{"formula": "Ni₅Pd", "sg": "P4/mmm", "xc": "DFT-PBEsol", "wavenumber of the lowest-lying optical phonon at the Brillouin zone centre (negative if imaginary) [cm⁻¹]": 100.7}
{"formula": "FeNi₅", "sg": "Cmmm", "case": "fixed FePd₅ cell", "xc": "mBEEF", "magnetic moment per atom [μ_B/atom]": 1.20}
{"formula": "Mg2Ga2S5", "sg": "P-3m1", "case": "+1% biaxial strain in the (0001) plane", "xc": "HSE06+D3", "lattice constant a [angstrom]": 3.724, "unit cell dimension c [angstrom]": 15.24, "density [g/cm³]": 3.160, "avg. NN distance rNN [angstrom]": 2.344, "min. Mg–1NN distance [angstrom]": 2.521, "longest center-to-vertex distance in the Mg coordination polyhedron [angstrom]": 2.619}
{"formula": "Mg₃Al₂P₄", "sg": "C2/c", "case": "6 GPa", "xc": "DFT-PBEsol", "median optical transition energy [eV]": 4.285}
{"formula": "CaCoGa6", "sg": "P4/mmm", "xc": "DFT (LDA)", "DOS within ~0.2 eV of EF [states/eV per atom]": 0.396}
{"formula": "RhIn₂", "sg": "Fm3̄m", "xc": "DFT-r2SCAN", "elastic stiffness constant C44 [GPa]": 31.66, "Poisson's ratio (Voigt–Reuss–Hill average)": 0.365, "aggregate compressional wave velocity VP [km/s]": 4.125, "S-wave velocity of the polycrystalline material [km/s]": 1.902, "elastic Debye temperature θD [K]": 231.0}
{"formula": "Ba₄Pt₂AuZn", "sg": "P6̄m2", "case": "biaxially strained by +2.4% in the (112̄0) plane", "xc": "sX-LDA", "DOS within ~0.2 eV of EF [states/eV per atom]": 0.653}
{"formula": "Cr₃MnSe₈", "sg": "R3̄m", "xc": "vdW-DF2", "calculated energy gap [eV]": 0.00}